r²SCAN run on Ga-Zn-O in the amorphous phase (Ga:Zn at. ratio 1:2), Zn atom (bonded to 4 O; 3.86 Å from the defect) at an O vacancy with one H 2.8 Å away (charge -1; as H on metal; the missing O was bonded to 3 Ga; the metals nearest to the vacant site are Ga at 1.5 Å, Ga at 1.6 Å, Ga at 2.5 Å, Zn at 3.3 Å and Zn at 3.7 Å) (remark: not checked against measurements; a learned potential made the glass; metals trap two of the electrons, and in HSE06 such forms are almost never as stable as charge +1; without the cell's charged background, about 0.2 eV higher per unit of positive charge; with the core hole its sign may differ) finished: Zn 1s XPS binding energy shift (initial-state approximation) referenced to the mean of all Zn sites in the defect-free film = 0.04 eV, initial-state zinc 1s core-electron binding energy minus that of the same atom without the defect = -0.14 eV
r²SCAN run on amorphous Ga-Zn oxide (Ga:Zn = 1:5), Zn atom (bonded to 4 O; 3.86 Å from the defect) at an O vacancy holding one H (charge +1; as H on metal; the missing O was bonded to 4 Zn; nearest metals Zn at 1.6 Å, Zn at 2.0 Å, Zn at 2.1 Å, Zn at 2.9 Å and Zn at 3.5 Å) (remark: not checked against measurements; a learned potential made the glass; without the cell's charged background, about 0.2 eV higher per unit of positive charge; with the core hole its sign may differ) finished: Zn 1s XPS binding energy shift (initial-state approximation) referenced to the mean of all Zn sites in the defect-free film = -0.19 eV, initial-state zinc 1s core-electron binding energy minus that of the same atom without the defect = -0.03 eV
r²SCAN run on amorphous oxide with a metal composition of In:Ga:Zn = 5:1:6, Zn atom (bonded to 4 O; 2.45 Å from the defect) at an O vacancy holding two H (charge 0; as two H on metals; the missing O was bonded to 1 In and 2 Zn; nearest metals Zn at 1.9 Å, In at 2.1 Å, Zn at 2.1 Å, Zn at 2.8 Å and Zn at 3.0 Å) (remark: not checked against measurements; a learned potential made the glass; includes a lasting rearrangement of the glass; with the core hole its sign may differ) finished: Zn 1s XPS binding energy shift (initial-state approximation) referenced to the mean of all Zn sites in the defect-free film = -0.22 eV, initial-state zinc 1s core-electron binding energy minus that of the same atom without the defect = -0.18 eV
r²SCAN run on amorphous In-Ga-Zn oxide (In:Ga:Zn = 1:3:6), Zn atom (bonded to 4 O; 3.68 Å from the defect) (the lower in shift of 2 such) at an O vacancy with one H 4.2 Å away (charge -1; as H on metal; the missing O was bonded to 1 Ga and 3 Zn; the metals nearest to the vacant site are Zn at 1.4 Å, Zn at 1.4 Å, Zn at 1.6 Å, Zn at 3.4 Å and Zn at 3.4 Å) (remark: not checked against measurements; a learned potential made the glass; metals trap two of the electrons, and in HSE06 such forms are almost never as stable as charge +1; without the cell's charged background, about 0.2 eV higher per unit of positive charge; with the core hole its sign may differ) finished: Zn 1s XPS binding energy shift (initial-state approximation) referenced to the mean of all Zn sites in the defect-free film = 0.01 eV, initial-state zinc 1s core-electron binding energy minus that of the same atom without the defect = 0.08 eV
r²SCAN run on In-Zn-O in the amorphous phase (In:Zn at. ratio 1:1), Zn atom (bonded to 4 O; 3.26 Å from the defect) at an O vacancy (charge 0; the missing O was bonded to 4 In; nearest metals In at 1.4 Å, In at 2.0 Å, In at 2.4 Å, In at 2.5 Å and Zn at 3.3 Å) (remark: not checked against measurements; a learned potential made the glass; with the core hole its sign may differ) finished: Zn 1s XPS binding energy shift (initial-state approximation) referenced to the mean of all Zn sites in the defect-free film = 0.32 eV, initial-state zinc 1s core-electron binding energy minus that of the same atom without the defect = 0.03 eV
r²SCAN run on amorphous oxide with a metal composition of In:Ga:Zn = 1:1:2, Zn atom (bonded to 4 O; 2.81 Å from the defect) at interstitial H (charge -1; as a hydroxyl; nearest metals Zn at 2.4 Å, Zn at 2.4 Å, Zn at 2.5 Å, Zn at 2.8 Å and In at 2.9 Å) (remark: not checked against measurements; a learned potential made the glass; it may ionize in a larger cell; metals trap two of the electrons, and in HSE06 such forms are almost never as stable as charge +1; includes a lasting rearrangement of the glass; without the cell's charged background, about 0.2 eV higher per unit of positive charge; with the core hole its sign may differ) finished: Zn 1s XPS binding energy shift (initial-state approximation) referenced to the mean of all Zn sites in the defect-free film = -0.09 eV, initial-state zinc 1s core-electron binding energy minus that of the same atom without the defect = 0.03 eV
r²SCAN run on In-Zn-O in the amorphous phase (In:Zn at. ratio 1:3), Zn atom (bonded to 4 O; 3.08 Å from the defect) at an O vacancy holding one H (charge -1; as H on metal; the missing O was bonded to 1 In and 3 Zn; nearest metals Zn at 1.3 Å, In at 2.0 Å, Zn at 2.1 Å, Zn at 2.3 Å and Zn at 3.1 Å) (remark: not checked against measurements; a learned potential made the glass; it may ionize in a larger cell; metals trap two of the electrons, and in HSE06 such forms are almost never as stable as charge +1; without the cell's charged background, about 0.2 eV higher per unit of positive charge; with the core hole its sign may differ) finished: Zn 1s XPS binding energy shift (initial-state approximation) referenced to the mean of all Zn sites in the defect-free film = 0.05 eV, initial-state zinc 1s core-electron binding energy minus that of the same atom without the defect = 0.12 eV
r²SCAN run on In-Zn-O in the amorphous phase (In:Zn at. ratio 2:1), Zn atom (bonded to 4 O; to 5 O without the defect; 3.04 Å from the defect) at an O vacancy with one H 3.7 Å away (charge -1; as H on metal; the missing O was bonded to 1 In and 2 Zn; the metals nearest to the vacant site are Zn at 1.7 Å, In at 1.8 Å, Zn at 1.8 Å, Zn at 3.0 Å and In at 3.4 Å) (remark: not checked against measurements; a learned potential made the glass; it may ionize in a larger cell; metals trap two of the electrons, and in HSE06 such forms are almost never as stable as charge +1; without the cell's charged background, about 0.2 eV higher per unit of positive charge; with the core hole its sign may differ) finished: Zn 1s XPS binding energy shift (initial-state approximation) referenced to the mean of all Zn sites in the defect-free film = 0.15 eV, initial-state zinc 1s core-electron binding energy minus that of the same atom without the defect = 0.64 eV
r²SCAN run on In-Zn-O in the amorphous phase (In:Zn at. ratio 5:1), Zn atom (bonded to 4 O; 3.41 Å from the defect) at an O vacancy with one H 3.4 Å away (charge -1; as H on metal; the missing O was bonded to 3 In and 1 Zn; the metals nearest to the vacant site are In at 1.7 Å, In at 2.0 Å, In at 2.4 Å, In at 2.5 Å and Zn at 3.7 Å) (remark: not checked against measurements; a learned potential made the glass; the structure isn't a minimum in HSE06; it may ionize in a larger cell; metals trap two of the electrons, and in HSE06 such forms are almost never as stable as charge +1; without the cell's charged background, about 0.2 eV higher per unit of positive charge; with the core hole its sign may differ) finished: Zn 1s XPS binding energy shift (initial-state approximation) referenced to the mean of all Zn sites in the defect-free film = 0.12 eV, initial-state zinc 1s core-electron binding energy minus that of the same atom without the defect = -0.13 eV
r²SCAN run on amorphous oxide with a metal composition of In:Ga:Zn = 1:1:4, Zn atom (bonded to 4 O; 3.23 Å from the defect) at interstitial H (charge -1; as a hydroxyl; nearest metals Ga at 2.4 Å, Ga at 2.6 Å, Ga at 2.6 Å, Zn at 2.7 Å and Zn at 2.8 Å) (remark: not checked against measurements; a learned potential made the glass; it may ionize in a larger cell; metals trap two of the electrons, and in HSE06 such forms are almost never as stable as charge +1; includes a lasting rearrangement of the glass; without the cell's charged background, about 0.2 eV higher per unit of positive charge; with the core hole its sign may differ) finished: Zn 1s XPS binding energy shift (initial-state approximation) referenced to the mean of all Zn sites in the defect-free film = 0.28 eV, initial-state zinc 1s core-electron binding energy minus that of the same atom without the defect = 0.15 eV
r²SCAN run on In-Zn-O in the amorphous phase (In:Zn at. ratio 1:5), Zn atom (bonded to 4 O; 3.33 Å from the defect) at interstitial H (charge -1; as H on metal; nearest metals Zn at 1.7 Å, Zn at 1.7 Å, Zn at 2.1 Å, Zn at 2.6 Å and In at 3.1 Å) (remark: not checked against measurements; a learned potential made the glass; usually not the lowest form at this charge; without the cell's charged background, about 0.2 eV higher per unit of positive charge; with the core hole its sign may differ) finished: Zn 1s XPS binding energy shift (initial-state approximation) referenced to the mean of all Zn sites in the defect-free film = -0.40 eV, initial-state zinc 1s core-electron binding energy minus that of the same atom without the defect = 0.07 eV